{"compound": "clean (100)-oriented TiN surface", "system": "diethylzinc adsorbed on a full inhibitor layer of butanethiol (bound by BuSH → C4H9S* + ½ H2; 5.6 per nm²), 1.78 nm² cell", "method": "rev-vdW-DF2//r²SCAN+rVV10", "remark": "not checked against measurements; its electronic state is in doubt; the reference layer relaxed to a lower form", "ΔE_ads for the molecularly adsorbed state (negative = stable) [eV]": -0.32}
{"compound": "amorphous SiO₂ film surface with an areal OH density of 4.1/nm²", "system": "trihydrido(trimethylamine)aluminium adsorbed on a full inhibitor layer of (dimethylamino)trimethylsilane (bound by SiMe3(NMe2) + H* → SiC3H9* + C2H7N; 2.8 per nm²), less one molecule per cell,, 1.45 nm² cell", "method": "ωB97M-V//r²SCAN+rVV10", "remark": "not checked against measurements; one patch of a glass that a learned potential made; the slab has a lower form", "ΔE_ads for the molecularly adsorbed state (negative = stable) [eV]": -0.67}